PBEsol on HSE06 geometries predicts that interstitial Ru in monoclinic HfO2 (P21/c) (charge +2, spin 1, about Ci symmetry, nucleus: Hf with 7 O at 2.04 to 2.21 Å, 2.97 Å from the atom with the most spin, mean of 2 alike) (remark: hardly checked against measurements for such a metal; the ground state is unsure; the isotropic part lacks core polarization) has a ¹⁷⁷Hf Fermi contact hyperfine interaction of 4.87 MHz and a dipolar ¹⁷⁷Hf hyperfine coupling constant T (A∥ = a_iso + 2T) of -0.21 MHz.